Calculated properties

the gas-phase dissociative ionization e⁻ + SiH(OEt) → SiH + OEt⁺ (rearranged) + 2 e⁻ was studied in B2GP-PLYP-D3(BJ)//ωB97X-D3(BJ) (remark: not checked against measurements), where its thermochemical threshold energy at 0 K equals 10.93 eV. Within r2SCAN+rVV10, AbA-BcB-AbA-BaB-AcA-stacked 5-layer WSe2 (sites lettered from the bottom, anions in capitals) (remark: not checked against measurements) is found to have a valence band maximum relative to the vacuum above (at Γ) of -5.098 eV, a share of the valence band maximum on layer 1 from the bottom of 8 %, a share of the valence band maximum on layer 2 from the bottom of 33 %, a share of the valence band maximum on layer 3 from the bottom of 35 %, a share of the valence band maximum on layer 4 from the bottom of 20 % and a share of the valence band maximum on layer 5 from the bottom of 5 %. Within PBEsol, the indium interstitial in hexagonal La2O3 [No. 164] (in the lowest form on its migration path) (remark: a rival form or path lies close; not checked against measurements) is found to have a relaxation volume (charge +1, Fermi level at the valence band top) of 22.8 Å³ and a relaxation volume (charge +1, Fermi level at the conduction band bottom) of 23.1 Å³. An F atom (bonded to W, and to Ru of the surface; one of 2 alike) of intact adsorbed WF6 on Ru(0001), with a quarter layer of O in hcp hollows (2×2) (coverage 0.99 per nm²) was studied in RPBE ΔSCF on r2SCAN+rVV10 geometries (remark: not checked against measurements; partly dissociated, with a bond stretched by over 18%; a bond of the surface opens), where its core-level F 1s binding-energy shift (relative to F bonded to W in gaseous WF6, after adding the adsorbate-free surface's work function) equals -4.84 eV. near-interface H interstitial in the o-HfO2(100)/a-SiO2 stack (0.8 Å into the amorphous SiO2 from interface 2, bonded to 1 O at charge +1, bonded to 2 Hf at charge -1) was studied in HSE06 (remark: one site in one model; its depth differs with its charge; this method missed its lab check), where its transition level above valence band of orthorhombic HfO2 (+1/-1) equals 4.74 eV, its transition level below conduction band of orthorhombic HfO2 (+1/-1) equals 1.30 eV, its transition level above valence band of amorphous SiO2 (+1/-1) equals 5.17 eV and its transition level below conduction band of amorphous SiO2 (+1/-1) equals 2.30 eV. Within r2SCAN, nickel diffusing by the vacancy mechanism in tetragonal WSi2 [No. 139] (on W's site, paired with a vacancy of W) (remark: not checked against measurements; an upper bound; activation energies built on it missed their lab check) is found to have a migration barrier (within the (001) plane) of 6.87 eV, a upper bound on the migration barrier (in all three dimensions) of 7.24 eV and a top of the highest hop in which the guest moves (above the lowest guest-vacancy pair) of 2.87 eV. Within rev-vdW-DF2, the formation of adsorbed cyclopentadiene and H* from cyclo[CH2CH2CHCHCH]* on Ir(211) is found to have a C-H distance in the transition state (breaking bond) of 1.41 Å, a magnitude of the transition state's imaginary frequency (rigid slab) of 579 cm-1, a net Bader charge on the adsorbate in the transition state of 0.01 e and a zero-point correction to the forward barrier of -0.13 eV. Within r2SCAN+rVV10, a shorted capacitor of wurtzite GaN (0001) between Hf(0001) electrodes (8 cation planes thick, hcp Hf strained to fit the film, single domain) (remark: not checked against measurements; an interface reacted) is found to have an out-of-plane electric field in the film (negative if it opposes the polarization) of 7.0 MV/cm. the reaction CH2OH* → CH2* + OH* on W(110) was studied in optB88-vdW//rev-vdW-DF2 (remark: not checked against measurements), where its reaction energy (each species adsorbed separately) equals -1.65 eV. Within ωB97M-V//ωB97X-D3(BJ), the gas-phase dissociation SiOI⁻ → SiO + I⁻ (remark: not checked against measurements) is found to have a dissociation energy at 0 K of 0.85 eV. tBuOH adsorbed on β-Si3N4(0001) with 6.0 NH2 and 6.0 NH per nm² (coverage 0.67 per nm², intact) was studied in ωB97M-V//r2SCAN+rVV10 (remark: not checked against measurements), where its adsorption energy (negative if bound) equals -0.63 eV. gaseous [TaF5]2 (name: tantalum pentafluoride dimer) was studied in ωB97M-V without VV10//ωB97X-D3(BJ) (remark: not checked against measurements), where its mean static electronic polarizability equals 11.6 Å³. O⁻ formation from gas-phase CuO by electron attachment with loss of atomic Cu was studied in r2SCAN-D4//ωB97X-D3(BJ) (remark: not checked against measurements), where its thermochemical threshold energy at 0 K equals 1.67 eV. Interstitial Hf in monoclinic HfO2 [P21/c] (net spin 0 μB at charge 0 and 1 μB at charge -1) was studied in HISS + one-dimensional multiphonon theory with HSE06 coupling (remark: a lower electronic state was found; from an extrapolated curve; near or past the s-wave limit, so it only shows fast capture; such values missed their lab check badly, and real capture can be far faster), where its direct multiphonon capture cross-section at 300 K (electron capture at charge 0) equals 1.7e-14 cm². Within ωB97M(2)//PBE0-D3(BJ), the gas-phase reaction [Cu(OtBu)]2 → 2 Cu(OtBu) (remark: not checked against measurements) is found to have a dissociation enthalpy at 298 K of 250.4 kJ/mol. Within PBEsol on r2SCAN geometries, an extra Ag atom in amorphous W36Si14N50 (relaxed from the largest voids, mean over sites) (remark: the same calculation in r2SCAN missed its lab check; a learned potential made the glass; single hops understate the barrier to diffusion) is found to have a barrier of the easiest single hop of 1.08 eV and a solution energy at the easiest hop's saddle (against bulk Ag) of 2.07 eV. the reaction CCHCHCHCHO* + O* → CCHCHCHCO* + OH* on the Rh(211) surface was studied in harmonic transition-state theory on r2SCAN+rVV10//rev-vdW-DF2 (remark: the same calculation in rev-vdW-DF2 missed its lab check on barriers; the slab's lower magnetic state isn't used), where its log10 of the forward rate constant in s⁻¹ (200 °C, per site at unit coverages) equals -2.8, its log10 of the forward rate constant in s⁻¹ (300 °C, per site at unit coverages) equals 0.0, its log10 of the forward rate constant in s⁻¹ (400 °C, per site at unit coverages) equals 1.9 and its log10 of the backward rate constant in s⁻¹ (300 °C, per site at unit coverages) equals -4.2. a layer of adsorbed CH3C(NCH3)2 on the Al/Co-terminated CoAl(110) slab (0.91 nm² cell, Me-amd: N,N'-dimethylacetamidinate) was studied in optB88-vdW//rev-vdW-DF2 (remark: not checked against measurements), where its mean formation energy per adsorbate (1.1 per nm², against CH4(g), NH3(g) and H2(g)) equals 2.75 eV, its mean formation energy per adsorbate (2.2 per nm², against CH4(g), NH3(g) and H2(g)) equals 2.71 eV, its mean formation energy per adsorbate (3.3 per nm², against CH4(g), NH3(g) and H2(g)) equals 2.97 eV and its mean formation energy per adsorbate (4.4 per nm², against CH4(g), NH3(g) and H2(g)) equals 3.62 eV. one O atom on free-standing pristine monolayer h-BN was studied in r2SCAN+rVV10 (remark: bonds of the sheet break open; the atom probably desorbs more easily than it passes), where its zero-point correction to the barrier to pass through the sheet from where it lands equals 0.01 eV. Carbon replacing aluminum paired with an oxygen vacancy in alpha-Al2O3 [No. 167] (charge 0, spin 1/2, about C1 symmetry) was studied in HSE06 (remark: this charge is never the stable one), where its net spin on all the Al atoms equals 0.06 electrons, its net spin on all the C atoms equals 0.76 electrons and its net spin on all the O atoms equals 0.18 electrons. Within r2SCAN+rVV10, the reaction Cu* + Cl* + 2 CNCH3(g) → Cu vacancy + CuCl(CNCH3)2(g) at a top Cu atom (originally bonded to 3 Cl) on CuCl (110) (1.60 nm² cell) (remark: not checked against measurements; the whole slab distorted, so it may not be the real surface) is found to have an overall reaction energy per atom removed of -0.25 eV. Within HSE06-D3(BJ)//r2SCAN+rVV10, the reaction O-H* + Mo(cht)(CO)3 → O-Mo(CO)3(cht·H)* (Mo(cht)(CO)3 = tricarbonyl(cycloheptatriene)molybdenum) at a full inhibitor layer of (dimethylamino)trimethylsilane (bound by SiMe3(NMe2) + H* → SiC3H9* + C2H7N; 2.8 per nm²) on a-SiO2 with an OH site density of 4.1 sites/nm² (1.45 nm² cell) (remark: not checked against measurements; from a constrained structure, not a true saddle; one patch of a glass that a learned potential made; the slab has a lower form; the true top may be higher) is found to have a transition-state energy (relative to the separated reactants) of 1.88 eV, an activation barrier (from the adsorbed state) of 2.54 eV and a shift of the transition-state energy by the inhibitor (inhibited less uninhibited surface, each at its best site) of 1.91 eV. A vacancy of O in bixbyite In2O3 [Ia-3] (charge +1, spin 1/2, about C1 symmetry, nucleus: O with 4 In at 2.15 to 2.28 Å, 2.15 Å from the atom with the most spin) was studied in DD-PBE0 on HSE06 geometries (remark: probably depends on the cell's size; the sign means little, as η is near 1), where its quadrupole coupling eQVzz/h of ¹⁷O equals -1.45 MHz. An O atom (bonded to 1 In, 1 Ga and 1 Zn; 2.79 Å from the defect) at interstitial H (charge -1; as H on metal; nearest metals Zn at 1.6 Å, In at 2.1 Å, Ga at 2.3 Å, Ga at 2.9 Å and Ga at 3.0 Å) in amorphous InGaZnO4 quenched at 270 K/ps was studied in r2SCAN (remark: not checked against measurements; a learned potential made the glass; usually not the lowest form at this charge; without the cell's charged background, about 0.2 eV higher per unit of positive charge; with the core hole its sign may differ), where its initial-state O 1s binding-energy shift (relative to its element's mean in the defect-free film) equals -0.44 eV and its initial-state O 1s binding-energy shift (relative to the same atom without the defect) equals -0.27 eV.